Calculated properties

Bi4V2O11 (P-1), substitutional Zr on the Bi site (site 2 of 2), 1 out of 8
functional: DFT (PBEsol)
remark: doubtful
computed largest eigenvalue gap in the neighborhood of the Fermi level: 2.109 eV

Na3TaTe4 (R3m)
functional: r2SCAN+D3(BJ)-ATM
V/N: 31.5 Å^3/atom